Compound; Symmetry; Functional; Result
Ba2BiF; Cmce, orthorhombic; r²SCAN; volume 37.4 Å³ per atom
Yb2O3; C2/m; GGA-PBEsol; energy to lift an f electron into the empty bands, in the Hubbard-I limit 7.2 eV
RbTlS; P21/m, monoclinic; GGA-PBE; net moment 0.00 μB per atom
YRhPtSi; Cmcm, orthorhombic; r²SCAN; energy of formation -1.30 eV per atom
Th2ZrH6; I4/mmm, tetragonal; r2SCAN+rVV10; energy of formation -0.57 eV per atom
Sc(HF2)F2; R3, rhombohedral; r²SCAN; "shear modulus 13 GPa; Young's modulus 32 GPa"
BaCu(SeO3)2; C2/c, monoclinic; constrained RPA (on PBEsol's bands without spin); "ratio of the cost of moving an electron between two ions to its orbitals' spread by hopping 5.81; ratio U/W of the frontier d bands by constrained RPA 7.36; repulsion U in the frontier d bands by constrained RPA 3.3 eV"
Li2ICl; P3m1; r²SCAN; "density 2.76 g/cm³; energy above competing phases 39 meV/atom; cohesive energy 3.12 eV/atom"